gaseous AgCl(PH3), name: chloro(phosphine)silver | PBE0-D3(BJ)//ωB97X-D3(BJ) (remark: not checked against measurements) | first vertical ionization energy 9.34 eV | adiabatic IP 9.28 eV | vertical EA 0.27 eV | EA_adiab 0.46 eV | first VDE of the corresponding monoanion 1.10 eV
amorphous InGaZnO4 of low density (5.53 g/cm³), O atom (bonded to 2 In, 1 Ga and 1 Zn; to 1 In, 1 Ga and 1 Zn without the defect; 2.35 Å from the defect) at interstitial H (charge -1; as H on metal; nearest metals Zn at 1.7 Å, Ga at 1.8 Å, Zn at 2.2 Å, Ga at 2.9 Å and Ga at 3.1 Å) | r2SCAN (remark: such values missed their lab check; a learned potential made the glass; usually not the lowest form at this charge) | ¹⁷O QCC (C_Q) 5.22 MHz | η (EFG) 0.37
HfMoSi in Pnma, No. 62, r2SCAN-relaxed structure, b < a < c | PBEsol + Boltzmann transport with a constant mean free path (remark: the same calculation in r2SCAN missed its lab check; a component's sign depends on the scattering that is assumed) | 295 K ordinary Hall coeff. (low field, B along a, − for electrons, + for holes) -0.394 ×10⁻¹⁰ m³/C | ordinary Hall effect (OHE) coefficient in a weak b-axis magnetic field at 295 K (negative for electrons) -5.61 ×10⁻¹⁰ m³/C | ordinary part of the weak-field Hall coefficient at 295 K for H//c (R_H < 0 if electron-like) -2.09 ×10⁻¹⁰ m³/C | ordinary Hall coefficient R_0 in the weak-field limit at 295 K, averaged over directions (negative for electron-like carriers) -2.70 ×10⁻¹⁰ m³/C
gaseous AlH2(SH), name: dihydrido(sulfanyl)aluminium | ωB97M-V without VV10//ωB97X-D3(BJ) | permanent dipole moment (PDM) 0.91 D
pair of neutral P and W atoms in vacuum, unrestricted formalism, lowest electronic state obtained | scalar-relativistic MP2 (remark: unlike r2SCAN's) | 2M_S at R = 1.3 Å 3
loss of one H atom from adsorbed CH3NCH2 to the surface, forming CH3NCH* and H*, on Si-terminated Mo3Si(110) | rev-vdW-DF2 (remark: this method missed its lab check) | reaction barrier measured from the adsorbed reactant 0.78 eV | transition-state energy referenced to the vapour-phase reactant -0.90 eV
amorphous indium gallium oxide with an atomic In:Ga ratio of 3:1, Ga atom (bonded to 5 O; 2.61 Å from the defect) at interstitial H (charge -1; as H on metal; nearest metals Ga at 1.7 Å, In at 1.7 Å, Ga at 2.6 Å, In at 2.9 Å and In at 3.4 Å) | LAK on r²SCAN geometries (remark: such values missed their lab check; a learned potential made the glass; usually not the lowest form at this charge; includes a lasting rearrangement of the glass) | ⁷¹Ga quadrupole coupling C_Q (eQV_zz/h) 12.7 MHz
In in I4/mmm, No. 139, slip on (011) with slip vector [100] | PBEsol on r²SCAN geometries (remark: not checked against measurements) | γ_usf with in-plane atomic positions held fixed and relaxation along the plane normal 77.9 mJ/m²
HfO2(-111) (monoclinic, hydroxylated, 2.3 terminal OH nm⁻² + 2.3 bridging OH nm⁻²), surface Hf atom (bonded to 6 O and H; 1.6 Å below the adsorbate-free surface's top heavy atom; one of 2 alike) beside intact adsorbed Si2H6, adsorbate coverage of 0.76 per nm² | r²SCAN ΔSCF on r²SCAN+rVV10 geometries (remark: its lab check passed, but had no case like this; its calibration, in a metal, may not carry over; less sure for a transition metal in a compound) | Hf 4f7/2 XPS peak position on a binding-energy scale zeroed at the adsorbate-free surface's vacuum level and calibrated with one measured line 21.34 eV
Ge in Fd-3m, No. 227, stretched along [211], otherwise unconstrained | r2SCAN | ε_trans along [01-1] at ε_axial = +1% -0.2 % | ε_trans along [01-1] at ε_axial = +2.5% -0.5 % | ε_trans along [01-1] at ε_axial = +5% -0.9 % | ε_trans along [01-1] at ε_axial = +7.5% -1.2 % | ε_trans along [01-1] at ε_axial = +10% -1.5 % | ε_trans along [01-1] at ε_axial = +12.5% -1.8 %
Hf0.5Zr0.5O2:Ga (18.8 cat%) in the monoclinic P21/c phase with compensating V_O on 4.69% of sites, stress-free, Hf13Zr13Ga6O61 SQS supercell, one configuration | LDA (remark: not checked against measurements) | energy difference from the polar Pca2_1 phase, E − E(Pca2_1) -67.4 meV per formula unit
SiO2/Si(001) (model 4), O atom (bonded to 2 Si at 1.61 to 1.63 Å with an angle of 139°; 6.5 Å into the amorphous SiO2 from the interface) in a stack | r²SCAN ΔSCF on HSE06 geometries (remark: atoms' shifts narrowly missed their lab check; one small model of the interface) | O 1s chemical shift from the average binding energy in the bulk-like region of the amorphous SiO2 0.03 eV
organosilicate glass (SiCOH) with CH3/Si = 1/3 (Si30C10O55H30 model), one NO molecule, at the bottleneck of one simulation cell, centered 1.8 Å from the nearest atom of the unperturbed glass, shortest guest–host contact O···H 2.44 Å | r²SCAN on r²SCAN+rVV10 geometries (remark: not checked against measurements; the glass is a bond-switching model; the search can miss sites where the gas takes an electron or reacts; the top is approximate, as no saddle converged) | bottleneck energy of the easiest permeation path through the glass, relative to the permeant in vacuum 0.11 eV | E_TS − E_min for diffusion (TS: highest point of the easiest path through the glass, min: lowest-energy site) 0.22 eV
amorphous indium zinc oxide with an atomic In:Zn ratio of 2:1, Zn atom (bonded to 4 O at 1.90 to 2.08 Å), quenched sample no. 2, free of defects | r²SCAN with semicore states (remark: such values missed their lab check; a learned potential made the glass; the sign means little, as η is near 1) | C_Q (e²qQ/h) of ⁶⁷Zn 25.3 MHz
GaAs in F-43m, No. 216, primary knock-on arsenic atom, primary knock-on atom with 4 bonds to gallium, 0 K simulation cell of 144 atoms, launched roughly 3° off [-1-1-1] and 3° from head-on toward a bonded neighbor, launch line passing 0.1 Å from the gallium atom 2.5 Å ahead | r²SCAN molecular dynamics | peak kinetic energy of any non-PKA atom (6.91 eV recoil) 4.4 eV | peak kinetic energy of any non-PKA atom (8.29 eV recoil) 5.4 eV | peak kinetic energy of any non-PKA atom (9.95 eV recoil) 6.8 eV | peak kinetic energy of any non-PKA atom (10.9 eV recoil) 7.5 eV | peak kinetic energy of any non-PKA atom (11.9 eV recoil) 8.4 eV
Al(iPr-amd)Cl2 adsorbed on Al-terminated θ-CuAl2(001), iPr-amd: N,N'-diisopropylacetamidinate | rev-vdW-DF2 (remark: this method missed its lab check on binding energies) | ΔG_ads (harmonic approximation, 200 °C, 10 Pa) 0.44 eV | ΔG_ads (harmonic approximation, 300 °C, 10 Pa) 0.80 eV | ΔG_ads (harmonic approximation, 400 °C, 10 Pa) 1.16 eV
AlN in P63mc, recoiling Al atom, wurtzite structure, bonded to 4 N, 192-atom cell at 0 K, kicked about 3° off the line of one of its bonds, towards that neighbour, 3° from pointing at a bonded neighbour, 108° from the c axis, on a line that passes 0.1 Å from the N atom 1.9 Å ahead, one trajectory after a recoil of 20.6 eV | RPBE on r²SCAN geometries (remark: not checked against measurements) | stored energy of the relaxed damage 8.24 eV
amorphous In-Ga-Zn-O (In:Ga:Zn = 1:1:2), In atom (neighbours O at 2.11, 2.12, 2.13, 2.21 and 2.32 Å; nearest metal Zn at 3.10 Å; 2.49 Å from the defect) at an O vacancy (charge +1; the missing O was bonded to 2 In and 2 Zn; nearest metals Zn at 1.8 Å, In at 2.2 Å, In at 2.5 Å, Zn at 2.6 Å and Ga at 3.3 Å) | r2SCAN (remark: a learned potential made the glass; this form is never the stable one in HSE06) | s contribution to the local spin moment in the PAW sphere 0.013 electrons | l = 1 projected spin population in the atom's PAW augmentation sphere 0.008 electrons | d-orbital spin population in the atom's PAW sphere 0.005 electrons
Al(CH3)2F adsorbed on NiAl(110) exposing both Al and Ni atoms | rev-vdW-DF2 | ΔZPE of adsorption 0.01 eV | q_ads (Bader) -0.22 e | ΔΦ (after minus before adsorption) at one adsorbate per 0.94 nm² 0.07 eV | ω_max of the adsorbate (harmonic) 2994 cm-1
OH-terminated amorphous Al2O3 (7.2 OH nm⁻²), reaction O-H* + HfCp(OMe)3 → O-Hf(C5H5)(OMe)2* + MeOH (HfCp(OMe)3 = (cyclopentadienyl)trimethoxohafnium), surface cell area 1.11 nm², p = 10 Pa | transition-state theory on HSE06-D3(BJ)//r²SCAN+rVV10 (remark: r2SCAN+rVV10 missed its lab check on sticking probabilities; a lower path may exist; one patch of a glass that a learned potential made; the slab has a lower form) | log10 of the net turnover frequency in s⁻¹ at 150 °C, neglecting competing reactions 4.1 | log10 of the net turnover frequency in s⁻¹ at 250 °C, neglecting competing reactions 4.1 | log10 of the net turnover frequency in s⁻¹ at 350 °C, neglecting competing reactions 4.1 | log10 of the net turnover frequency in s⁻¹ at 450 °C, neglecting competing reactions 3.9
solid Ni(hfac)2(thf)2, molecular solid crystallizing in P42/mnm, primitive cell containing 2 formula units | rev-vdW-DF2 | mass density 1.800 g/cc | lattice constant a 8.542 Å | lattice constant c 15.601 Å
Si(111), with one H on each top Si atom, band of the bend of SiH bonded to three Si (6 modes per cell) at the reacting site after the step Si-H* + MoO2Cl2 → Si-MoO2Cl* + HCl, 1.2 nm² cell | r²SCAN+rVV10 (remark: not checked against measurements; this method's intensities are noisy on Si and Ge, and weak ones by twofold or more; the product may have lower forms) | absolute IR intensity A per cell (E-field perpendicular to the surface) 0.2 km/mol
surface reaction SiCl3N(C(CH3)(NCH(CH3)2))(CH(CH3)2)(ads) → SiCl2N(C(CH3)(NCH(CH3)2))(CH(CH3)2)(ads) + Cl(ads) on CoSi2(111) (Si termination) | RPBE//rev-vdW-DF2 (remark: a lower, chelated state may have been missed; the reactant is unbound in this method, so this means little) | reaction barrier measured from the adsorbed reactant 1.50 eV
bare Mo(110), Mo(CO)6 adsorbed on a full inhibitor layer of CF3COOH (bound by CF3COOH → C2OF3* + O* + ½ H2; 3.9 per nm²), 1.54 nm² cell, gas at 10 Pa | transition-state theory on rev-vdW-DF2//r²SCAN+rVV10 (remark: not checked against measurements; with estimated vibrations) | log10 of the equilibrium fractional coverage by the intact molecule at 250 °C, ignoring reactions -8.8
second transition state in the aqueous cleavage of the Si-O bond of Si(OH)3-OSiH3 (a cluster model of SiO2) by HF with HCl, 3 further explicit waters, etchant at 1 mol/L, its parts already together, associative path; at this point: H transfer | B3LYP-D4/C-PCM | Si–O distance to the leaving group 1.824 angstrom | magnitude of the unstable-mode frequency 553 cm-1
bare wurtzite ZnO(10-10), ordered monolayer of the thiol C8H18S (R-SH → RS* + H*, R = octyl, H* on a surface anion) | optB88-vdW on rev-vdW-DF2 geometries (remark: this kind of calculation missed its lab check) | coverage Γ of lowest E per molecule (tested at 2.98, 3.98 and 4.47) 2.98 molecules/nm²
quartz (SiO2) in P3221, No. 154, magnesium-boron pair (Mg_Si–B_Si), charge -1, C1 symmetry, local vibrational mode: the 2nd highest of 4 | RPBE at r²SCAN's lattice (remark: its lab check passed, but had no case like this) | vibrational frequency in the harmonic approximation 1321 cm-1
the gas-phase dissociative electron attachment e⁻ + Ta(NtBu)(NMe2)2 → Ta(NMe2)2 + NtBu⁻ | B2GP-PLYP-D3(BJ)//ωB97X-D3(BJ) (remark: not checked against measurements) | 0 K thermochemical threshold energy 5.92 eV
sinoite (Si2N2O), aluminum on the silicon site, charge 0, spin 1/2, about C1 symmetry, nucleus: O with 1 Si at 1.59 Å and 1 Al at 1.69 Å, 2.88 Å from the atom with the most spin | HSE06 | oxygen-17 hyperfine interaction tensor eigenvalue closest to zero 2.98 MHz | intermediate-magnitude principal value of the ¹⁷O hyperfine tensor 3.13 MHz | ¹⁷O principal hyperfine coupling constant (largest in magnitude) -5.43 MHz | core spin-polarisation contribution to A_iso(¹⁷O) 2.23 MHz
lone hafnium atom on a free-standing one-layer 1H-WS2 membrane with a top-side S vacancy dimer | r²SCAN+rVV10 (remark: not checked against measurements; from below, a trap on the path costs more to leave) | top-to-bottom penetration barrier (E_b) from the as-landed adsorbed state 4.60 eV | through-sheet diffusion barrier from below, starting at the landing site 0.95 eV
β-Si3N4, hydrogen-phosphorus pair (H_i–P_Si), net spin moment: 1 μB for charge -1, 0 μB for charge -2 | HSE06 (remark: it has rearranged away from the named sites; one charge is never the lowest (negative U); such energies were too low in their lab check) | vertical transition energy for radiative electron capture, initial charge state -1 0.43 eV | vertical absorption energy for exciting an electron from the defect at charge -2 to the conduction band 2.94 eV | E_em for hole capture at q = -2 (vertical, if radiative) 2.83 eV | vertical photoionisation energy for hole release from charge state -1 5.34 eV
V_O defect in the interface region of Al2O3 on Ge(001), 3.4 Å into the amorphous Al2O3 from interface 2, the lower (001) face of Ge against Al2O3, at a site bonded to 3 Al, Fermi level at the VBM of Ge, against O2 molecules | HSE06 (remark: one site in one model; a nearby site is lower; a lower state of another sort isn't counted; includes a wider rearrangement of the stack; not converged with the cell's size; a lower structure may be missing; not checked against measurements) | defect formation energy in charge state +2 4.45 eV